PET-OMat-S (machine-learned potential) run on CoPt6W (space group Fmmm) (remark: without LO-TO splitting) finished: top zone-centre optical mode = 187 cm⁻¹
PBEsol run on Rb3RhH6 (space group Fm-3m) (remark: without LO-TO splitting) finished: top zone-centre optical mode = 1940 cm⁻¹
SevenNet-l3i5 (machine-learned potential) run on CdSbSc2Ti2 (space group I4mm) (remark: without LO-TO splitting) finished: top zone-centre optical mode = 212 cm⁻¹
SevenNet-0 (machine-learned potential) run on Pd6CoAl2 (space group Fmmm) (remark: doubtful: it relaxed to a cell whose proportions differ from the given one's by over 8%; without LO-TO splitting) finished: top zone-centre optical mode = 267 cm⁻¹
vdW-DF2 run on ordered Cd0.2Hg0.8Se (space group I-4) (remark: without LO-TO splitting) finished: top zone-centre optical mode = 156 cm⁻¹
LDA run on AlFe7 (space group I4/mmm) (remark: without LO-TO splitting) finished: top zone-centre optical mode = 387 cm⁻¹
SevenNet-0 (machine-learned potential) run on NiPt2Cu4 (space group R3m) (remark: without LO-TO splitting) finished: top zone-centre optical mode = 261 cm⁻¹
rVV10 run on ordered SnTe0.25S1.75 (space group P3m1), ε_biax = +1.5% in the (0001) plane (remark: without LO-TO splitting) finished: top zone-centre optical mode = 286 cm⁻¹
SevenNet-l3i5 (machine-learned potential) run on AgBr6Cu (space group R-3) (remark: doubtful: it relaxed to a cell whose proportions differ from the given one's by over 8%; without LO-TO splitting) finished: top zone-centre optical mode = 191 cm⁻¹
PBEsol run on MgZn4SSe4 (space group I-4m2) (remark: without LO-TO splitting) finished: top zone-centre optical mode = 342 cm⁻¹
MACE-MPA-0+D3(BJ) (machine-learned potential) run on AgZnInSe3 (space group Cm) (remark: without LO-TO splitting) finished: top zone-centre optical mode = 226 cm⁻¹
HISS run on manganese germanium nitride (space group P63/mmc) (remark: without LO-TO splitting) finished: top zone-centre optical mode = 840 cm⁻¹
PBEsol run on Al5As2InNP3 (space group Pm) (remark: without LO-TO splitting) finished: top zone-centre optical mode = 528 cm⁻¹
r²SCAN run on ordered SrSe0.25Te0.75 (space group Cmmm) (remark: without LO-TO splitting) finished: top zone-centre optical mode = 159 cm⁻¹
HSE06 run on Al5IrMo4 (space group P4/mmm) (remark: without LO-TO splitting) finished: top zone-centre optical mode = 380 cm⁻¹
SevenNet-l3i5 (machine-learned potential) run on Bi3RuFe2O9 (space group P-3m1) (remark: without LO-TO splitting) finished: top zone-centre optical mode = 750 cm⁻¹